According to DFT-LDA, Pt2Mo-type VNi2 in Immm has an energy of formation of -0.28 eV per atom.
According to GGA-PBE, a Mn<sub>Ni</sub> center in rhombohedral NiAl in No. 166 (1 in 16) has a substitution energy of 0.72 eV.
According to DFT-LDA, monoclinic NaSbO<sub>2</sub> in No. 15 has a calculated smallest direct gap of 1.395 eV.
At the r²SCAN level, cubic Ba<sub>2</sub>Si in No. 225 shows a calculated band gap of 0.18 eV.